Simulation summary

r2SCAN+rVV10 gives AgTaSb$_{2}$S$_{6}$ (Cc, #9) a calculated density of 5.17 g/cm3, an energy relative to the most stable decomposition products of 21 meV atom⁻¹ and a cohesion energy of 4.10 eV/atom. r2SCAN predicts that Sr$_{7}$Al$_{2}$Ti$_{4}$V$_{2}$As$_{2}$O$_{17}$ (I4/mmm, #139) has a calculated density of 5.16 g/cm3, an energy relative to the most stable decomposition products of 15 meV atom⁻¹ and a cohesion energy of 6.01 eV/atom.